KAcPb2Se4 [I4/mmm] / optB86b-vdW / volume 30.7 Å³/atom
ScGa2AlN4 [#115], (110) in-plane biaxial strain of -1% / GGA-PBEsol / volume 11.7 Å³/atom
MnPd2Pb [#225] / AM05 / volume 16.5 Å³/atom
V5Co [#65] / vdW-DF3-opt1 / volume 12.3 Å³/atom